{"formula": "C18H14Br4", "sg": "#2", "xc": "r2SCAN+rVV10", "average volume per atom [Å³/atom]": 11.5}